With EAM (force field), we obtain for the TiMo5 (100) surface (space group P2/m, monoclinic) (film 8.2 angstroms in thickness) a surface energy of 2.59 J m-2. With SCAN, we obtain for the PbSnSeTe (11-20) surface (space group R3m, rhombohedral) (film 6.6 angstroms in thickness) (remark: doubtful: it includes the strain energy of another functional's geometry) a surface energy of 0.40 J m-2. Calculations on the (100) surface of IrCoSi2 (space group P21) (9.1 Å film) with revPBE (remark: doubtful: it includes the strain energy of another functional's geometry) yield a surface energy of 1.97 J m-2. Calculations on the Ga2GeTe (11-20) surface (space group R3m, rhombohedral) (film 6.2 angstroms in thickness) with DFT (PBE) (remark: doubtful: it includes the strain energy of another functional's geometry) yield a surface energy of 0.43 J m-2. With vdW-DF-cx, we obtain for the CoAu3Cu2Sn6 (10-10) surface (space group P-3m1, trigonal) (film 10.8 angstroms in thickness) (remark: doubtful: it includes the strain energy of another functional's geometry) a surface energy of 1.10 J m-2. When Pd (fcc, Fm-3m) is measured, the mean surface energy is 2.1 J/m². Calculations on the (111) surface of Pd (space group Fm-3m) (8.9 Å film) with EAM (force field) yield a surface energy of 1.51 J m-2. With PBE+U, we obtain for the (110) surface of HfTiO4 (space group C2/m) (7.2 Å film) (remark: doubtful: it includes the strain energy of another functional's geometry) a surface energy of 0.71 J m-2. Calculations on the (001) surface of PdAg2 (space group Immm) (13.0 Å film) with EAM (force field) yield a surface energy of 1.13 J m-2. Calculations on the (101) surface of copper(II) oxide (CuO) (space group P4_2/mmc, tetragonal) (film 5.1 angstroms in thickness) with DFT (PBE) yield a surface energy of 0.49 J m-2. With DFT (PBEsol), we obtain for the WTiO4 (010) surface (space group Cmmm, orthorhombic) (film 6.9 angstroms in thickness) a surface energy of 0.86 J m-2. With DFT (PBE), we obtain for the PbSnSe2 (100) surface (space group P4/nmm, tetragonal) (film 6.5 angstroms in thickness) a surface energy of 0.35 J m-2. Calculations on the (010) surface of PtPdTe4 (space group P21/c) (6.8 Å film) with DFT (PBEsol) yield a surface energy of 0.33 J m-2. With DFT (PBE), we obtain for the (001) surface of beta-FeB (space group Pnma) (7.9 Å film) (remark: doubtful: it includes the strain energy of another functional's geometry) a surface energy of 2.78 J m-2. Calculations on the (100) surface of Ru2GaP (space group P21) (14.1 Å film) with DFT (PBE) (remark: doubtful: it includes the strain energy of another functional's geometry) yield a surface energy of 1.92 J m-2. With DFT (PBEsol), we obtain for the In2CTe (11-20) surface (space group R3m, rhombohedral) (film 5.9 angstroms in thickness) a surface energy of 0.66 J m-2. Calculations on the InGaAl2N4 (11-20) surface (space group P3m1, trigonal) (film 6.5 angstroms in thickness) with DFT (PBE) yield a surface energy of 1.50 J m-2.